## gas-phase dissociative ionization e⁻ + Si(OMe)3(OEt) → Si(OMe)3⁺ + OEt + 2 e⁻
r²SCAN-D4//ωB97X-D3(BJ) results
remark: not checked against measurements; a structure keeps a stray imaginary mode
minimum energy thermochemically required for the reaction at 0 K: 11.16 eV

## a single Sb adatom on Cu(100)
transition-state theory on RPBE with r²SCAN+rVV10's prefactor results
remark: the same calculation in r2SCAN+rVV10 missed its lab check on barriers
surface-diffusion hop rate per path, lowest-barrier direction, 25 °C: 54 s⁻¹
surface-diffusion hop rate per path, lowest-barrier direction, 100 °C: 7600 s⁻¹
surface-diffusion hop rate per path, lowest-barrier direction, 250 °C: 2.1e+06 s⁻¹
surface-diffusion hop rate per path, lowest-barrier direction, 400 °C: 4.8e+07 s⁻¹

## β-Si3N4(0001) terminated with 6.0 NH2 and 6.0 NH groups per nm², reaction N-BCl2* + N2H4 → N-BCl(NHNH2)* + HCl (co-reactant's ligand exchange; following N-H* + BCl3 → N-BCl2* + HCl; the grafted B is bonded to one NH of the surface), surface cell area 1.50 nm²
ωB97M-V//r²SCAN+rVV10 results
remark: r2SCAN+rVV10 missed its lab check on barriers
energy barrier measured from the adsorbed state: 0.61 eV
E_TS − E(separated reactants): -0.51 eV
reverse barrier from the adsorbed products: 0.06 eV
overall barrier height, largest energy difference between any state and a later, higher one, counting desorption: 0.80 eV

## gaseous La(OH)3⁻, doublet, anion of: trihydroxolanthanum
ωB97X-D3(BJ) results
zero point energy (ZPE): 0.946 eV
lowest harmonic vibrational wavenumber: 108 cm-1
highest normal-mode frequency (harmonic): 3994 cm-1

## SiCl4 on hydroxylated w-ZnO(0001) with 5.6 bridge-bonded OH per nm², undissociated, 0.92 molecules/nm²
r²SCAN+rVV10 results
remark: the slab has an unscreened polarization field; at best metastable, as a reacted form is lower in r2SCAN+rVV10; a bond of the surface opens
Q_Bader(adsorbate), net: 0.01 e
adsorption-induced vacuum level shift: 1.86 eV

## Pt on Mo's site in free-standing monolayer 2H-MoSe2
rev-vdW-DF2 results
remark: a lower bound, as the guest's own compounds aren't counted; not checked against measurements
neutral defect formation energy (Mo-rich, Pt from fcc Pt): 3.87 eV
neutral defect formation energy (Se-rich, Pt from fcc Pt): 2.03 eV

## the gas-phase dissociative ionization e⁻ + SiH3(NsBu2) → SiH3⁺ + NsBu2 + 2 e⁻
B2GP-PLYP-D3(BJ)//ωB97X-D3(BJ) results
remark: not checked against measurements
minimum energy thermochemically required for the reaction at 0 K: 11.71 eV

## m-HfO2, scandium substituting for hafnium (Sc_Hf), total spin moment of 2 μB in the +1 charge state and 1 μB in the 0 charge state
HISS results
remark: the same atoms are lower as another defect; such values missed their lab check
energy of the effective phonon mode at charge +1, 1D configuration coordinate for the +1/0 transition: 31 meV
ΔE_rel at q = 0, initial geometry q = +1: 1.46 eV
mean number of phonons emitted (Huang–Rhys factor) on relaxing in charge state 0 from the charge +1 geometry: 40
energy of the effective phonon mode at charge 0, 1D configuration coordinate for the +1/0 transition: 33 meV
PL FWHM (0 K, electron capture, initial charge +1): 0.55 eV

## gas-phase dissociative electron attachment e⁻ + SeCl(OiPr) → Se(OiPr)⁻ + Cl
B2GP-PLYP-D3(BJ)//ωB97X-D3(BJ) results
remark: not checked against measurements
minimum energy thermochemically required for the reaction at 0 K: 0.79 eV

## isolated I⁰–W⁰ atom pair, pair energy minus the sum of the isolated-atom energies, lowest state found
scalar-relativistic ωB97M-V results
remark: not checked against measurements
two-body interaction energy at 0.9 Å separation: 484.8 eV
two-body interaction energy at 1 Å separation: 311.1 eV
two-body interaction energy at 1.1 Å separation: 203.2 eV

## NH3 on the (111) face of fluorinated bixbyite In2O3 with 10.1 F/nm², undissociated, 0.56 molecules/nm²
HSE06-D3//r²SCAN+rVV10 results
remark: not checked against measurements; one of several forms of this termination; a bond of the surface opens
adsorbate binding energy E_b (more negative = stronger binding): -1.77 eV

## amorphous Ga-Zn-O with Ga:Zn = 1:5, O atom (of a hydroxyl; neighbours Zn at 1.94 Å (which has 4 O), Zn at 2.08 Å (4 O), Zn at 2.12 Å (4 O); H at 0.967 Å; 0.97 Å from the defect) at interstitial H (charge +1; as a hydroxyl; nearest metals Zn at 2.4 Å, Zn at 2.6 Å, Zn at 2.6 Å, Zn at 2.6 Å and Zn at 2.7 Å)
HSE06 ΔSCF on r²SCAN geometries results
remark: a learned potential made the glass; without the cell's charged background, about 0.2 eV higher per unit of positive charge
O 1s core-level binding energy shift relative to the O average in the defect-free film: 1.90 eV

## reaction HfCl4(NH3)(g) + e⁻ → HfCl3(NH3)⁻(g) + Cl(g)
r²SCAN-D4//ωB97X-D3(BJ) results
remark: not checked against measurements
minimum energy thermochemically required for the reaction at 0 K: 4.41 eV

## the second transition state in the aqueous cleavage of the Ge-Ge bond of GeH(GeH3)(OH)-GeH3 (a cluster model of germanium) by HF2⁻, 3 further explicit waters, etchant at 1 mol/L, direct path with no adduct; at this point: 2 H transfers
B3LYP-D4/C-PCM results
Ge–Ge distance to the leaving group: 4.009 angstrom
magnitude of the imaginary vibrational frequency: 1153 cm-1

## O-covered Ir(111) (0.25 ML, fcc sites, 2×2), C atom (bonded to 2 H, C and S) of intact adsorbed EtSH, surface coverage 0.98 nm⁻²
RPBE ΔSCF on r²SCAN+rVV10 geometries results
remark: its lab check passed, but had no case like this
C 1s binding energy (referenced to the Fermi level, calibrated to one measured line): 284.84 eV

## gaseous SnMe3(SiMe3), name: trimethyl(trimethylsilyl)tin
binary-encounter-Bethe (BEB) theory on Hartree-Fock orbitals with an ωB97M-V threshold results
remark: not checked against measurements
total electron-impact ionization cross section Q_ion(10 eV): 0.422 Å²
total electron-impact ionization cross section Q_ion(12 eV): 1.40 Å²
total electron-impact ionization cross section Q_ion(15 eV): 3.57 Å²
total electron-impact ionization cross section Q_ion(20 eV): 9.70 Å²
total electron-impact ionization cross section Q_ion(30 eV): 17.9 Å²
total electron-impact ionization cross section Q_ion(50 eV): 24.2 Å²

## hydrogenated a-SiCN containing 39 atom % H (Si36N22C28H54 supercell), reaction Si-C + H2S → Si-SH + H-C of one molecule with one Si-C bond, at one 1.85 Å bond picked as typical, with the attacked Si bonded to 1 H, 1 N and 2 C, and the leaving C to 1 H and 3 Si at angles of 106°, 110° and 116° to the bond, in the product
r²SCAN+rVV10 results
remark: the glass is a bond-switching model
distance of the departing carbon atom from the attacked silicon atom: 2.83 angstrom
interatomic distance from the attacked Si center to the S of the reacting molecule: 2.15 angstrom
distance of the transferred hydrogen atom from the molecule's sulfur atom: 4.12 angstrom
distance between the leaving C and the transferred H: 1.08 angstrom

## amorphous In-Zn-O with In:Zn = 1:2, In atom (neighbours O at 2.04, 2.05, 2.08 and 2.10 Å; nearest metal Zn at 3.05 Å; 2.53 Å from the defect) at an O vacancy (charge +1; the missing O was bonded to 4 In; nearest metals In at 1.9 Å, In at 2.1 Å, In at 2.5 Å, Zn at 2.9 Å and In at 2.9 Å)
r2SCAN results
remark: not checked against measurements; a learned potential made the glass; it may ionize in a larger cell; this method's Ga and In couplings were 30 to 70% too small in two measured radicals; the isotropic part lacks core polarization; this form is never the stable one in HSE06
a_iso(¹¹⁵In): 52.2 MHz
weakest principal hyperfine coupling to the indium-115 nucleus: 51.0 MHz
middle eigenvalue of the In-115 hyperfine matrix (ordered by magnitude): 51.1 MHz
¹¹⁵In A-tensor principal value (largest by absolute value): 54.5 MHz

## C in Fd-3m, boron-vacancy pair (B_C–v_C), at the energy minimum of the migration path
PBEsol results
remark: the same calculation in r2SCAN missed its lab check
Ω_rel for q = -1 with E_F at the valence-band maximum: 0.9 Å3
relaxation volume (charge state -1, electron reservoir at the CBM): 0.1 Å3

## PH3 adsorbed on the Rh (211) facet
optB88-vdW//rev-vdW-DF2 results
remark: the same calculation in rev-vdW-DF2 missed its lab check on binding energies
ΔG_ads (harmonic approximation, 200 °C, 10 Pa): -0.57 eV
ΔG_ads (harmonic approximation, 300 °C, 10 Pa): -0.35 eV
ΔG_ads (harmonic approximation, 400 °C, 10 Pa): -0.13 eV

## amorphous SiO2 with 4.1 OH per nm², reaction O-[C3H9Si]* + AlMe2(OiPr) → O-AlMe(OiPr)* + [C3H9Si]Me (AlMe2(OiPr) = isopropoxodimethylaluminium) at a full inhibitor layer of (dimethylamino)trimethylsilane (bound by SiMe3(NMe2) + H* → SiC3H9* + C2H7N; 2.8 per nm²), less one molecule per cell,, 1.45 nm² cell, gas at 10 Pa
transition-state theory on HSE06-D3(BJ)//r²SCAN+rVV10 results
remark: not checked against measurements; one patch of a glass that a learned potential made; the slab has a lower form; with estimated vibrations
log10 of the first-order rate constant for reaction of the adsorbed species, in s⁻¹, at 250 °C: -4.7

## dissociation of adsorbed CH3NH2 into adsorbed CH2NH2 and H on the Al/Rh-terminated RhAl(110) surface
rev-vdW-DF2 results
remark: not checked against measurements
reaction energy at infinite separation of the adsorbed species: 0.16 eV

## removal of one neutral chlorine atom from BCl(NH2)⁺ in vacuum to leave B(NH2)⁺
ωB97M-V//ωB97X-D3(BJ) results
remark: not checked against measurements
0 K dissociation energy: 5.98 eV

## reaction Ti(N(CH3)2)* → Ti(CH3NCH2)* + H* on Al-terminated Al3Ti(110)
harmonic transition-state theory on r²SCAN+rVV10//rev-vdW-DF2 results
remark: the same calculation in rev-vdW-DF2 missed its lab check on barriers; the program warned about an electronic state; the barrier may be too low, as DFT didn't follow the whole path
lg(k_fwd/s⁻¹) at 200 °C: 5.2
lg(k_fwd/s⁻¹) at 300 °C: 6.5
lg(k_fwd/s⁻¹) at 400 °C: 7.4